Simulation summary

Compound & Case & Functional & Remark & Result \\
\hline
CO₂ adspecies on the Al termination of Al₃Ta(110) & - & optB88-vdW//rev-vdW-DF2 & the same calculation in rev-vdW-DF2 missed its lab check & adsorption energy (negative if bound) -1.03 eV; formation energy (against H2O(g), CH4(g) and H2(g)) 0.84 eV \\
amorphous WO3 & - & DD-PBE0 on r2SCAN+rVV10 cells & a learned potential made the glass & theoretical gap with tail states 4.81 eV \\
the gas-phase reaction Al(C2H5)2(dmap) → Al(C2H5)2 + dmap & dmap: 1-dimethylamino-2-propoxide & a collision-limit estimate on r2SCAN-D4//PBE0-D3(BJ) with Lindemann falloff & not checked against measurements & log10 of an upper bound on the rate constant in s⁻¹ (300 °C, in 100 Pa of N2) -26.2 \\
amorphous In-Ga-Zn oxide (In:Ga:Zn = 10:1:1) & O atom (bonded to 4 In; 3.21 Å from the defect) at an O vacancy holding two H (charge +2; as one H on metal and a hydroxyl; the missing O was bonded to 4 In; nearest metals In at 2.1 Å, In at 2.2 Å, In at 2.3 Å, In at 2.3 Å and In at 3.4 Å) & HSE06 on r2SCAN geometries & such values missed their lab check; a learned potential made the glass & quadrupole coupling C_Q of ¹⁷O 1.94 MHz \\
polar orthorhombic HfO₂ (space group Pca2₁) & (001) film, ε_biax = 0%, homogeneous ferroelectric switching with a tetragonal intermediate structure & HSE06 on r2SCAN+rVV10 geometries & - & theoretical band gap (at the transition state) 6.45 eV \\
the gas-phase dissociation BH2(NHMe)⁺ → BH(NHMe)⁺ + H & - & ωB97M-V//ωB97X-D3(BJ) & not checked against measurements & dissociation energy at 0 K 1.33 eV \\
CH2CH adsorbed on Rh(111) & - & RPBE//rev-vdW-DF2 & the same calculation in rev-vdW-DF2 missed its lab check & formation energy (against CH4(g) and H2(g)) 2.41 eV \\
a free-standing (011) film of 8 cation layers cut from polar orthorhombic (Pca21) Hf0.5Zr0.5O2 & polar axis c, Hf and Zr in alternate planes, 1×2 cell, with 3 × (OH⁻ added on the positive face and H⁺ added on the negative face) per 75 Å² cell & one-shot HSE06 on r2SCAN+rVV10 orbitals and geometries & not checked against measurements; it may have no barrier to the lower form; sensitive to the arrangement of H; only metastable; the k-mesh can miss a band edge & ionisation energy (polarization's positive face) 7.37 eV; ionisation energy (polarization's negative face) 7.29 eV; electron affinity (polarization's positive face) 1.98 eV; electron affinity (polarization's negative face) 1.90 eV; theoretical band gap (counting any surface states) 5.39 eV \\